First-principles data

Calculations on the reaction C5H13O2Si* + H2O → C5H14O3Si + H* at a full inhibitor layer of trimethoxy(propyl)silane (bound by Si(nPr)(OMe)3 + H* → SiC5H13O2* + CH4O; 2.5 per nm²) on amorphous HfO2 with 6.7 OH per nm² (1.19 nm² cell) with ωB97M-V//r²SCAN+rVV10 (remark: r2SCAN+rVV10 missed its lab check on layers' densities and losses; a higher saddle may lie on the way; one patch of a glass that a learned potential made) yield an activation energy from the adsorbed state of 1.63 eV and an apparent activation energy relative to the separated reactants of 0.91 eV.

With ωB97M-V//ωB97X-D3(BJ), we obtain for the gas-phase dissociation AlF(NH2)2⁺ → AlF(NH2)⁺ + NH2 (remark: not checked against measurements) a dissociation energy at 0 K of 2.60 eV.

With r2SCAN, we obtain for cleavage on the (110) plane of RuSi (ruthenium monosilicide) [Pm-3m] (remark: this method missed its lab check; leaves out plastic flow and lattice trapping) a Griffith K_Ic for the least tough crack-front direction of 1.01 MPa m^0.5 and a Griffith K_Ic for the toughest crack-front direction of 1.08 MPa m^0.5.

With harmonic transition-state theory on r²SCAN+rVV10//rev-vdW-DF2, we obtain for the reaction Si2H6* → SiH3SiH2* + H* on Si-terminated C54-TiSi2(111) precovered with 10.3 Cl per nm² (1.36 nm² cell) (remark: the same calculation in rev-vdW-DF2 missed its lab check on clean surfaces' barriers; the surface itself rearranges; the layer rearranges into a lower form than its reference; an adsorbed state may be short-lived; it may split as it lands; the layer has a lower arrangement that the search missed; the barrier may be too high, as the path starts above the reactants' lowest state; counts from the reactant's rearranged layer; the top may be too high, as its layer is in a higher form than the reactant's; may include a further rebuilding of the surface) a log10(k_1/s⁻¹), forward step, T = 200 °C of -5.4, a log10(k_1/s⁻¹), forward step, T = 300 °C of -2.5 and a log10(k_1/s⁻¹), forward step, T = 400 °C of -0.4.

With rev-vdW-DF2, we obtain for the sublimation 1/2 Al2(dmae)2Cl4(s) → AlC4Cl2H10NO(g) (molecular crystal, space group P21/c, Z = 2 in the primitive cell, hypothetical structure based on the Ga analogue) (remark: this method missed its lab check on differences between like compounds; probably too high, as the crystal has no thermal expansion or disorder) a ΔS_subl (T = 298 K, P = 1 bar) of 209 J/(mol K).

Calculations on the Kr + Sn system (two neutral atoms in free space) (interaction energy as a fraction of the bare internuclear repulsion, lowest state identified) with scalar-relativistic r²SCAN (remark: not checked against measurements) yield a screening function at r = 2.2 Å of 0.000203, a screening function at r = 2.4 Å of 9.54e-05, a screening function at r = 2.6 Å of 3.82e-05, a screening function at r = 2.8 Å of 9.36e-06, a screening function at r = 3 Å of -3.91e-06 and a screening function at r = 3.25 Å of -9.41e-06.

Calculations on a Si dangling bond (backed by three Si, a model of the Pb1 centre) with added F near the interface of Si4O5N2/Si(001) (1.1 Å deep in Si, measured from interface 2) with r2SCAN (remark: one site in one model; shallow levels aren't counted; a lower structure may be missing) yield an equilibrium charge state for any Fermi level position in the Si gap of 0.00 e.

Calculations on gaseous Co(CO)2(NO) (name: dicarbonyl(nitrosyl)cobalt) with binary-encounter-Bethe (BEB) theory on Hartree-Fock orbitals with an ωB97M-V threshold (remark: not checked against measurements; its ionization threshold is unsure; Hartree-Fock's electronic state may differ from DFT's; spin-contaminated) yield a Maxwellian-averaged ionization rate coefficient at an electron temperature of 2 eV of 2.4e-16 m³/s, a Maxwellian-averaged ionization rate coefficient at an electron temperature of 3 eV of 1.5e-15 m³/s, a Maxwellian-averaged ionization rate coefficient at an electron temperature of 5 eV of 9.2e-15 m³/s and a Maxwellian-averaged ionization rate coefficient at an electron temperature of 10 eV of 5.2e-14 m³/s.

Calculations on reacted H2S (split into SH (on Zn) and H (on O)) on clean amorphous InGaZnO4 surface (at a coverage of 0.86/nm²) with r²SCAN on r²SCAN+rVV10 geometries (remark: one small patch, and a learned potential made the glass; other products may be lower) yield a vacuum-level shift upon adsorption (vs. the adsorbate-free surface) of -0.67 eV.

With ωB97M-V/C-PCM//B3LYP-D4, we obtain for the breaking of the silicon-silicon bond in Si(SiH3)(OH)2-SiH3 (a molecular model of silicon) by HCl under aqueous conditions (explicit solvation by 3 extra waters, 1 molar etchant in preassociated form, direct channel, not via an adduct) (remark: this method missed its lab check) a ΔG of the reactant complex vs. separated reactants (25 °C) of 12.6 kJ mol⁻¹, a Gibbs energy at 25 °C of the activated complex (forming Si···Cl, breaking Si···Si, transfer of 3 H) minus that of the isolated reactants of 112.9 kJ mol⁻¹ and a G(product complex) − G(separated reactants) at 25 °C of -80.7 kJ mol⁻¹.

With r²SCAN+rVV10, we obtain for a shorted capacitor of tetragonal (P4mm) PbTiO3 (001) between Pt(001) electrodes (16 cation planes thick, ending in TiO2 below and PbO above, fcc Pt strained to fit the film, abrupt single-domain model, polarized toward the top interface, at the interface that the polarization points away from) (remark: not checked against measurements) a distance between the film's outermost cation plane and the first electrode plane of 2.36 Å, a buckling of the interfacial electrode plane of 0.01 Å, an electrode Bader charge (half nearest the interface) of 1.63 e/nm², an avg. Bader charge, outermost film O of -1.09 e and a greatest out-of-plane protrusion of the film's O atoms past its interfacial cation layer of 0.30 Å.

Calculations on gaseous C2H3 (name: vinyl radical) with PBE0-D3(BJ)//ωB97X-D3(BJ) yield an adiabatic ionization energy (AIE) of 8.70 eV.